First-principles data

compound, space group, theory, result
RbAg₃Se₂, #12, r²SCAN, hole mass (along b) 0.27 m_e; hole mass (at 6° from the normal to the ab plane) 3.4 m_e; hole mass (at 6° from a) 5.9 m_e
MgRuTeO₆, #102, r²SCAN, hole mass (in the ab plane) 9.4 m_e; hole mass (along c) 1.8 m_e
AuBS₂, #15, r2SCAN+rVV10, hole mass (along c) 0.45 m_e; hole mass (normal to the bc plane) 0.72 m_e; hole mass (along b) 1.4 m_e
C₂₀H₁₄Cl₂N₂, #2, r2SCAN+rVV10, hole mass (at 8° from [011]) 5.7 m_e; hole mass (at 11° from [1−11]) 14 m_e; hole mass (at 13° from [110]) 25 m_e
C₁₈H₂₀CuN₆O₈, #2, r2SCAN+rVV10, hole mass (at 2° from a) 11 m_e
Li₂SnBr₆, #148, r2SCAN+rVV10, hole mass (in the ab plane) 4.4 m_e; hole mass (along c) 1.1 m_e
C18H32N4O4, P-1, r2SCAN+rVV10, hole mass (at 4° from [110]) 4.3 m_e; hole mass (at 8° from [1−10]) 27 m_e
AgBiTeSe, #186, r2SCAN+rVV10, hole mass (in the ab plane) 2.6 m_e; hole mass (along c) 0.98 m_e